Computed values

At the DFT (LDA) level, AbA-BcB-CaC-AbA stacked 4-layer MoS$_2$ (stacking listed bottom to top, anions in uppercase, symmetric dual-gate doping, electronic temperature 300 K, fixed atomic positions, step = top minus bottom vacuum potential, both extrapolated to the midplane between the outermost atoms) (remark: the same calculation in r2SCAN+rVV10 missed its lab check) shows a ΔV at n$_e$ = 3×10¹³ cm⁻² of -80.7 mV.

At the B3LYP-D4/C-PCM level, the first transition state in the aqueous cleavage of the Ga-P bond of Ga(OH)2(H2O)-PH2 (a cluster model of GaP) by acid hydrolysis with H3O⁺ (1 further explicit water, etchant at 1 mol/L, hydrolysis; at this point: H transfer) shows a Ga–P distance to the leaving group of 2.353 Å and an imaginary-mode frequency ν$_i$ (magnitude) of 1108 cm⁻¹.

According to ωB97M-V//ωB97X-D3(BJ), the gas-phase dissociation SiH2(NiPr2)⁺ → SiH2 + NiPr2⁺ (rearranged) (remark: not checked against measurements) has a D(0 K) of 1.98 eV.

At the RPBE + a Boltzmann size-effect model level, Si1 Ta2 in I4/mcm (orientation-averaged, single crystal, diffuse surface scattering (p = 0)) (remark: not checked against measurements; its bulk resistivity comes from a calculation that missed its lab check) shows a resistivity of a 5 nm wide square wire at 295 K of 75.1 μΩ cm, a resistivity of a 10 nm wide square wire at 295 K of 57.3 μΩ cm, a resistivity of a 20 nm wide square wire at 295 K of 48.5 μΩ cm and a resistivity of a 50 nm wide square wire at 295 K of 43.6 μΩ cm.

According to LAK on r2SCAN geometries, an O atom (neighbours Ga at 1.83 Å (which has 4 O), Zn at 1.93 Å (5 O), In at 2.09 Å (4 O); 3.13 Å from the defect) at an O vacancy (charge +1; the missing O was bonded to 3 In; nearest metals In at 2.0 Å, In at 2.1 Å, In at 2.5 Å, Zn at 3.4 Å and Ga at 3.5 Å) in amorphous 2:3:1 indium-gallium-zinc oxide (remark: not checked against measurements; a learned potential made the glass; this form is never the stable one in HSE06) has a ¹⁷O Fermi contact term of -40.4 MHz, a principal ¹⁷O HFCC (smallest in magnitude) of -30.6 MHz, an oxygen-17 principal hyperfine parameter A of intermediate magnitude of -30.7 MHz and a largest-magnitude principal component of the oxygen-17 hyperfine interaction of -59.8 MHz.

According to PBEsol on rescaled r2SCAN geometries, the bound vacancy–chlorine pair in Ta in Im$\bar{3}$m (remark: not checked against measurements) has a log10 of the vacancy concentration per host atom required to trap 50% of the Cl at 100 °C of -46.1, a log10 of the vacancy concentration per host atom required to trap 50% of the Cl at 400 °C of -25.9 and a log10 of the vacancy concentration per host atom required to trap 50% of the Cl at 800 °C of -16.6.

According to DFT-r2SCAN, Cu in Fm$\bar{3}$m (uniaxial strain ⊥ (111), zero transverse strain) has a volume strain ε$_V$ in tension at ε = 1.2% of 1.2 %, a volume strain ε$_V$ in tension at ε = 3% of 3.0 %, a volume strain ε$_V$ in tension at ε = 6% of 6.0 %, a volume strain ε$_V$ in tension at ε = 9% of 9.0 %, a volume strain ε$_V$ in tension at ε = 12% of 12.0 % and a volume strain ε$_V$ in tension at ε = 15% of 15.0 %.

According to HSE06 on r2SCAN geometries, a Ga atom (bonded to 4 O; 3.85 Å from the defect) at an O vacancy holding one H (charge +1; as H on metal; the missing O was bonded to 1 In, 1 Ga and 1 Zn; nearest metals Zn at 1.9 Å, In at 2.2 Å, Zn at 2.7 Å, Ga at 2.9 Å and In at 3.2 Å) in a-InGaZnO$_4$ at a low density of 5.24 g/cm³ (remark: such values missed their lab check; a learned potential made the glass; the sign means little, as η is near 1) has a nuclear quadrupole coupling constant C_Q of ⁷¹Ga of 17.8 MHz.